Computed values

BN (F-43m), Si on B's site next to a vacancy of B, charge +1, spin 3/2, about Cs symmetry, nucleus: B with 4 N at 1.52 to 1.57 Å, 4.13 Å from the atom with the most spin, mean of 2 alike by r2SCAN on HSE06 geometries → ¹¹B quadrupolar coupling constant CQ 0.45 MHz, net spin within the atom's Voronoi cell -0.007 electrons